Calculated properties

amorphous SiO2 surface with an OH density of 4.1 nm⁻², reaction C5H15N2Si* + H* → CH4 + C4H12N2Si* at a full inhibitor layer of tris(dimethylamino)(methyl)silane (bound by SiMe(NMe2)3 + H* → SiC5H15N2* + C2H7N; 1.4 per nm²), 1.45 nm² cell; HSE06-D3(BJ)//r2SCAN+rVV10 (remark: r2SCAN+rVV10 missed its lab check on layers' densities and losses; one patch of a glass that a learned potential made; the slab has a lower form); reaction energy (to the adsorbed products) -0.20 eV; reaction energy (to the separated products) -0.02 eV; desorption energy of the gaseous product 0.18 eV
cubic Rh in Fm-3m, cubic, Ru on Rh's site at the 1/2⟨110⟩ 60° dislocation, Burgers vector 1/2⟨110⟩, line along ⟨110⟩, glide plane (111), one defect per 8.0 Å of line; DFT-PBEsol; distance from Ru to its nearest atom (at the core) 2.58 Å; Löwdin charge of Ru (at the core) 0.18 e; distance of its best site from the core's centre 5.4 Å; excess Voronoi volume of its best site in the clean core -3.2 %
gaseous indium tribromide (InBr3), In atom (bonded to 3 Br), isolated molecule; r2SCAN ΔSCF on r2SCAN+rVV10 geometries (remark: its lab check passed, but lacked some of these elements; its calibration, in a metal, may not carry over); core-level In 3d5/2 binding energy (from the vacuum level, calibrated to one measured line) 452.93 eV
rutile phase of TiO2, (100) film strained 25% of the way to the lattice of SnO2, space group Pnn2, the ideal rutile cell's axes, single domain at 0 K and fixed strain; r2SCAN+rVV10 with PBEsol's Born charges and ε∞ (remark: this method missed its lab check; functionals disagree on how polar it is; the cell is polar, so this may be a frozen ferroelectric's response; undoped rutile TiO2 comes out much too soft); permittivity between fields of ±1 MV/cm (normal to the film) 287; polarization induced by 1 MV/cm (normal to the film) 25.29 μC/cm²; energy density stored at 1 MV/cm (normal to the film) 11.45 J/cm³
reaction Ni(tmeda)* → Ni* + tmeda* on Al/Ni-terminated NiAl(110), tmeda: tetramethylethylenediamine; RPBE//rev-vdW-DF2 (remark: this method puts whole depositions too far uphill); reaction energy (each species adsorbed separately) 0.83 eV
aqueous [Ta(C2H4O2)(OH)3(H2O)], distorted octahedral, singlet, ligand bound by 2 alcohol O; ligand, in any protonation state: ethylene glycol; B3LYP-D4/C-PCM with no outer waters; shortest bond length from Ta to the ligand's alcohol O 1.973 Å; longest bond length from Ta to the ligand's alcohol O 1.995 Å; shortest bond length from Ta to hydroxide 1.933 Å; longest bond length from Ta to hydroxide 1.958 Å; bond length from Ta to water 2.334 Å
(2×1) oxygen-covered Mo(110) surface (½ ML in threefold sites), inhibitor layer of (dimethylamino)trimethylsilane (bound by SiMe3(NMe2) → SiC3H9* + C2H6N*), 1.82 nm² cell; r2SCAN+rVV10 (remark: this method missed its lab check on layers' densities and losses; sensitive to the site); reaction energy per added molecule (from 0 to 0.6 per nm²) -2.20 eV; reaction energy per added molecule (from 0.6 to 1.1 per nm²) -2.14 eV; reaction energy per added molecule (from 1.1 to 1.7 per nm²) -0.64 eV
triclinic Ge4SSe3 in P-1, triclinic, interstitial Cr atom (Cr_i), an ordered alloy; r2SCAN+rVV10; Bader charge of the Cr atom (defect charge +3) 1.20 e; Bader charge of the Cr atom (defect charge +2) 1.10 e; Bader charge of the Cr atom (defect charge +1) 0.98 e; Bader charge of the Cr atom (defect charge 0) 0.95 e
SiF2(NCO)⁺ formation from gas-phase SiF3(NCO) (e⁻ + SiF3(NCO) → SiF2(NCO)⁺ + F + 2e⁻); r2SCAN-D4//ωB97X-D3(BJ) (remark: not checked against measurements); thermochemical threshold energy at 0 K 15.24 eV
CH3CH(CH2)CH3* on Al/Rh-terminated RhAl(110), 1.01 nm² cell; optB88-vdW//rev-vdW-DF2 (remark: not checked against measurements; lies above a mixture of thinner and denser layers in rev-vdW-DF2); mean formation energy per adsorbate (2.0 per nm², against CH4(g) and H2(g)) 2.24 eV
the reaction COOH* → CO2* + H* on Si-terminated CoSi2(111); r2SCAN+rVV10//rev-vdW-DF2 (remark: not checked against measurements); reaction energy (each species adsorbed separately) -0.39 eV
amorphous Ta2O5 with 4.7 OH per nm², carrying the product of O-H* + MoF6 → O-MoF5* + HF, reaction MoF5* + H2 → MoHF4* + HF, 1.27 nm² cell; r2SCAN+rVV10 (remark: one patch of a glass that a learned potential made; the precursor's own reaction is doubtful; the slab has a lower form); length of the new Mo-H bond in the product 1.66 Å